We ran HSE06+D3(BJ) on FeNb2S6 (space group Cm) (Cm chemical order, 56% hetero-pairs) (remark: doubtful: it includes the strain energy of another functional's geometry) and found that its ΔE relative to the Cm ordered structure (67% unlike pairs) is 5.105 meV/atom.

We ran PBEsol+U on MgCu2SiSSe3 (space group P1) (P1 chemical order, 50% hetero-pairs) (remark: doubtful: it includes the strain energy of another functional's geometry) and found that its ΔE relative to the Cm ordered structure (67% unlike pairs) is 15.76 meV/atom.

We ran BLYP on Cu2CdGeSeS3 (space group P1) (P1 chemical order, 50% hetero-pairs) (remark: doubtful: it includes the strain energy of another functional's geometry) and found that its ΔE relative to the Cm ordered structure (67% unlike pairs) is 17.04 meV/atom.

We ran DFT-r2SCAN on Cs3PSeS2 (space group Cm) (Cm chemical order, 33% hetero-pairs) and found that its ΔE relative to the Cm ordered structure (67% unlike pairs) is 0.652 meV/atom.